HgMgSeTe in R3m, no. 160, -4.5% uniaxial strain along [1-100], other dimensions held
functional: WC
remark: doubtful: the gap is so narrow that the bands may be crossed or inverted
calculated min. direct gap: 0.116 eV

Co2Fe3Ni in P-3m1, no. 164, +1.5% biaxial strain in the (0001) plane
functional: EAM (force field)
strain energy: 5.751 meV/atom
avg. in-plane stress (+ = tension): 5.222 GPa

Ca2CuO6Os in Fm-3m, no. 225
functional: MACE-MPA-0 (machine-learned potential)
enthalpy of formation: -1.77 eV per atom

ordered In0.25Al0.75N in Cm, no. 8, on the lattice of GaAl3N4
functional: PBEsol
direction-averaged hole mass mh (harmonic mean): 0.695 m0